* Ba₂Sn₈Bi in P-1, no. 2: r2SCAN Bi quadrupolar coupling constant CQ (absolute value) 700 MHz, frequency of the uppermost Bi NQR line 116 MHz
* Nb₃MoS₆ in P6₃22, no. 182: r2SCAN S quadrupolar coupling constant CQ (absolute value) 3.94 MHz, frequency of the uppermost S NQR line 2.01 MHz
* La2CoGeO6 in R-3: r2SCAN+U Co quadrupolar coupling constant CQ (absolute value) 103 MHz, frequency of the uppermost Co NQR line 22.1 MHz, electric field gradient Vzz at Ge 0.36 ×10²¹ V/m², electric field gradient asymmetry η at the germanium nucleus 0.02, Ge quadrupolar coupling constant CQ (absolute value) 1.71 MHz, frequency of the uppermost Ge NQR line 0.286 MHz
* CsGdO₂ in P6₃/mmc, no. 194: r2SCAN Gd quadrupolar coupling constant CQ (absolute value) 649 MHz, frequency of the uppermost Gd NQR line 325 MHz, electric field gradient Vzz at O 0.23 ×10²¹ V/m², electric field gradient asymmetry η at the oxygen nucleus 0.05, O quadrupolar coupling constant CQ (absolute value) 0.144 MHz, frequency of the uppermost O NQR line 0.043 MHz
* NaMg₂InF₈ in Cmmm, no. 65: r2SCAN Mg quadrupolar coupling constant CQ (absolute value) 4.83 MHz, frequency of the uppermost Mg NQR line 1.44 MHz, electric field gradient Vzz at In 5.79 ×10²¹ V/m², electric field gradient asymmetry η at the indium nucleus 0.12, In quadrupolar coupling constant CQ (absolute value) 108 MHz, frequency of the uppermost In NQR line 18.0 MHz
* NaPdH₂F₈ in P-1, no. 2: r2SCAN+rVV10 H quadrupolar coupling constant CQ (absolute value) 0.255 MHz, frequency of the uppermost H NQR line 0.192 MHz
* Ba₂PdPtCu₆ in R-3m, no. 166: r2SCAN Cu quadrupolar coupling constant CQ (absolute value) 39.0 MHz, frequency of the uppermost Cu NQR line 21.1 MHz
* Zr₅In₃S in P6₃/mcm, no. 193: r2SCAN S quadrupolar coupling constant CQ (absolute value) 5.23 MHz, frequency of the uppermost S NQR line 2.62 MHz
* ZrRuB₄ in Cmmm, no. 65: r2SCAN Ru quadrupolar coupling constant CQ (absolute value) 7.79 MHz, frequency of the uppermost Ru NQR line 2.33 MHz
* CaLaNi₂In₄ in Amm2, no. 38: r2SCAN La quadrupolar coupling constant CQ (absolute value) 40.3 MHz, frequency of the uppermost La NQR line 8.61 MHz
* Y₄GeSb₂As in P2/m, no. 10: r2SCAN+rVV10 As quadrupolar coupling constant CQ (absolute value) 4.45 MHz, frequency of the uppermost As NQR line 2.41 MHz
* HfO2 in Pbcn: r2SCAN O quadrupolar coupling constant CQ (absolute value) 1.13 MHz, frequency of the uppermost O NQR line 0.335 MHz
* CaAu₄InGa₂ in R-3m, no. 166: r2SCAN In quadrupolar coupling constant CQ (absolute value) 41.1 MHz, frequency of the uppermost In NQR line 6.84 MHz, electric field gradient Vzz at Ga 10.0 ×10²¹ V/m², electric field gradient asymmetry η at the gallium nucleus 0.00, Ga quadrupolar coupling constant CQ (absolute value) 41.5 MHz, frequency of the uppermost Ga NQR line 20.7 MHz
* MgInSn₂ in Cmcm, no. 63: r2SCAN In quadrupolar coupling constant CQ (absolute value) 53.0 MHz, frequency of the uppermost In NQR line 8.46 MHz, electric field gradient Vzz at Sn 8.70 ×10²¹ V/m², electric field gradient asymmetry η at the tin nucleus 0.48
* CsNa2AuO2 in Pnnm: r2SCAN Na quadrupolar coupling constant CQ (absolute value) 7.18 MHz, frequency of the uppermost Na NQR line 3.63 MHz, electric field gradient Vzz at O 11.0 ×10²¹ V/m², electric field gradient asymmetry η at the oxygen nucleus 0.01, O quadrupolar coupling constant CQ (absolute value) 6.80 MHz, frequency of the uppermost O NQR line 2.04 MHz
* RbNaMnI₄ in P2₁/m, no. 11: r2SCAN+U+rVV10 Na quadrupolar coupling constant CQ (absolute value) 1.37 MHz, frequency of the uppermost Na NQR line 0.689 MHz, electric field gradient Vzz at Mn 1.16 ×10²¹ V/m², electric field gradient asymmetry η at the manganese nucleus 0.71, Mn quadrupolar coupling constant CQ (absolute value) 9.29 MHz, frequency of the uppermost Mn NQR line 2.58 MHz